First-principles data

otherwise H-terminated Si(110), band of the bend of SiH bonded to three Si (4 modes per cell) at the reacting site after the step Cl* + H* → HCl(g) (at two bonded surface atoms (Si-Cl and Si-H)), 1.3 nm² surface cell by DFT (PBEsol) (remark: the product may have lower forms) => mean harmonic wavenumber weighted by IR intensity 590 cm^-1